Zr6RuIn (R-3), (10-10) surface, 4.7 Å film by hybrid DFT (HSE06) (remark: doubtful: it includes the strain energy of another functional's geometry) -> surface formation energy 1.52 J/m²
(100) monoclinic In5As2Sb3 surface (C2/m, No. 12), d_slab = 11.9 Å by HSE12s (remark: doubtful: it includes the strain energy of another functional's geometry) -> surface formation energy 0.42 J/m²